Compound	Symmetry	Case	Method	Remark	Result
TiSi2O6 in non-crystalline form	-	one HCl molecule, at one cell's bottleneck, in a ring of 2 Ti, 4 Si and 6 O atoms, centred 1.8 Å from the nearest atom of the undisturbed glass, closest contact H to O 2.14 Å	PBE0-D3(BJ) on r2SCAN+rVV10 geometries	not checked against measurements; a learned potential made the glass; for the intact gas, which may also react with the glass; counted from a lower form of the glass	migration barrier from the lowest-energy site to the highest saddle point on the most favorable path through the glass 1.88 eV
Ir	Fm-3m	(111) cleavage with H occupying interstitial sites on the fracture plane, H coverage 5.21 atoms nm⁻² or 1 per 3 primitive 1×1 cells, no net cell charge, cleavage through a 2.22 Å interlayer gap	r2SCAN	not checked against measurements	change in unrelaxed cleavage energy per H atom with respect to the pristine crystal -1.42 eV; theoretical cohesive strength for rigid-block separation 34.3 GPa; relative change in peak traction with respect to the pure crystal -20.0 %
TiC	Fm-3m	Cl bound to the C vacancy, Cl adjacent to 6 Ti and 12 C	r2SCAN	-	QTAIM atomic charge q(Cl) -0.87 e; chlorine atomic volume V from Bader partitioning 15.2 Å3
CuInP2S6-type AgSbP2S6 monolayer	-	undistorted form, cell fixed to the polar phase	r2SCAN	not checked against measurements; it has no polar well	energy difference ΔE vs. the polar structure -0.02 meV per 10-atom cell
bare tetragonal SrTiO3(001), TiO2-ended	-	ordered monolayer of the amine C10H6F17N (R-NH2 → RNH2*, R = 1H,1H,2H,2H-perfluorodecyl), molecular coverage 2.2 nm⁻², 2 per periodic cell	optB88-vdW on rev-vdW-DF2 geometries	this kind of calculation missed its lab check; such changes were mostly too negative	ΔWF upon coating (vacuum-level offset, band bending not included) -0.97 eV
α-quartz SiO2	-	O–S complex (O_i–S_O), lowest formation energy configuration for each q	r2SCAN	the supercell may bias an open shell's anisotropy; not checked against measurements	lowest principal value of the defect elastic dipole, q = +1, Fermi energy at the valence-band maximum (expansion positive) 2.5 eV; intermediate principal double-force moment of the defect (elastic dipole, positive = expansive), charge +1, Fermi level at the top of the valence band 7.4 eV; P1 in the +1 charge state for EF = Ev (elastic dipole principal values ordered P1 ≥ P2 ≥ P3, positive for dilatation of the crystal) 14.0 eV
clean Si(100)-p(2×2) with buckled dimers	-	one impact of a neutral 25 eV F atom, normal incidence, impact parameters 1.79 Å to top-layer Si and 0.84 Å to Si at depth 1.4 Å, slab at 0 K, depth measured from the topmost host atom, positive inward	r2SCAN molecular dynamics	one trajectory, not a mean	Ek(projectile) at t = 22.6 fs 16.98 eV; Ek(projectile) at t = 24 fs 16.00 eV; Ek(projectile) at t = 62.9 fs 8.04 eV; Ek(projectile) at t = 183.7 fs 0.34 eV; Ek(projectile) at t = 401.8 fs 0.41 eV; Ek(projectile) at t = 560.2 fs 0.26 eV
gas-phase reaction TaBr2F3 + HF → TaBrF4 + HBr	-	-	ωB97X-D3(BJ)	-	singlet TS entropy relative to isolated reactants (T = 298 K, p = 1 bar) -147.9 J/(mol K); ΔZPVE from the separated reactants to the singlet TS -4.5 kJ mol⁻¹
monoclinic ZrO2	P21/c	Sc–C complex (Sc_Zr–C_O), charge 0, spin 1/2, on the O site with 3 Zr at a mean 2.09 Å, about C1 symmetry, nucleus: O with 4 Zr at 2.12 to 2.30 Å, 2.64 Å from the atom with the most spin	HSE06	this charge is never the stable one	smallest-magnitude principal value of the ¹⁷O hyperfine tensor -14.8 MHz; intermediate-magnitude principal value of the ¹⁷O hyperfine tensor -14.9 MHz; largest-magnitude principal value of the ¹⁷O hyperfine tensor -29.5 MHz; core spin-polarisation contribution to A_iso(¹⁷O) 3.52 MHz
Mn(NH2)(CO)3⁺ → NH2⁺ + Mn(CO)3 (gas phase)	-	-	ωB97M-V//ωB97X-D3(BJ)	not checked against measurements; unsure, as CCSD(T) disagrees; the double hybrid and the other functionals disagree; a ground state's spin is unsure	dissociation energy at 0 K 7.73 eV
rock-salt GaN co-doped with 12.5 at.% Li and 25 at.% Zr (cation basis)	-	relaxed lattice parameters and positions (zero stress), one Ga30Zr12Li6N48 SQS, no configurational averaging	r2SCAN+rVV10	this method missed its lab check	energy relative to the wurtzite phase 278.1 meV per formula unit
amorphous In-Ga-Zn-O (In:Ga:Zn = 1:1:2)	-	In atom (bonded to 6 O; 3.02 Å from the defect) at interstitial H (charge -1; as H on metal; nearest metals Zn at 1.8 Å, Zn at 1.8 Å, Zn at 2.5 Å, Zn at 2.7 Å and In at 3.0 Å)	LAK on r2SCAN geometries	such values missed their lab check, which had only other elements; a learned potential made the glass; usually not the lowest form at this charge; the sign means little, as η is near 1	C_Q(¹¹⁵In) 155 MHz
wurtzite Al0.67Sc0.33N(0001) capacitor with short-circuited Mo(110) electrodes	-	8 cation planes thick, ordered alloy with zigzag chains of the rarer cation, bcc Mo strained to fit the film, single domain, with 1/3 F added for each outermost cation at its top interface, polarized toward the top interface, planes counted from the interface that the polarization points away from	r2SCAN+rVV10	not checked against measurements	N(EF) in cation plane 1 0.040 per eV per cation; N(EF) in cation plane 2 0.0043 per eV per cation; N(EF) in cation plane 3 0.00056 per eV per cation; N(EF) in cation plane 4 7.8e-05 per eV per cation; N(EF) in cation plane 5 0.00013 per eV per cation; N(EF) in cation plane 6 0.00067 per eV per cation
H interstitial in 1:2:1 (In:Ga:Zn) amorphous In-Ga-Zn oxide	-	Fermi energy at EC, chemical potential set by ½H2	DD-PBE0	a learned potential made the glass; the activation energy is too high, to judge by measurements	SD over samples of E_f,min + Em,LR, q = +1 0.16 eV
interstitial-type H defect near the boundary of non-crystalline La2O3 on non-crystalline HfO2	-	within amorphous HfO2, 5.2 Å off interface 1, attached to 1 O in charge state q = +1, to 3 Hf in charge state q = -1	HSE06	one site in one model; the H stays a proton, with its electrons on the stack's own atoms; this method missed its lab check	effective U for charge state 0 -3.57 eV
Si(CH3)(OH)2-OSiH3 cluster (model of a low-k organosilicate) at the second transition state of aqueous Si-O cleavage by OH⁻	-	2 further explicit waters, etchant at 1 mol/L, associative path; at this point: Si-O breaks	B3LYP-D4/C-PCM	-	Si–O distance to the leaving group 2.216 Å; magnitude of the imaginary frequency ν‡ 154 cm^-1